DFT results

crystal  symmetry  system  theory  result
TiAl3  No. 139  point defect Cr_Al, lowest-energy inequivalent site  optB86b-vdW on r2SCAN geometries  magnetic moment of Cr 2.36 μB
V2AlC  No. 194  chromium diffusion via vacancies, Al-site substitutional–vacancy pair, vacancy also on the Al site  PBEsol on r2SCAN geometries  magnetic moment of Cr (in the lowest state) 1.43 μB
Ti5Si3  No. 193  chromium interstitial migration  r²SCAN  magnetic moment of Cr (in the lowest state) 2.37 μB; relaxation volume (in the lowest state) 12.6 Å³; shortest Cr-Ti distance (in the lowest state) 2.19 Å
TiAlN2  No. 141  point defect Cr_Al, atomically ordered alloy  optB86b-vdW on r2SCAN geometries  magnetic moment of Cr 1.37 μB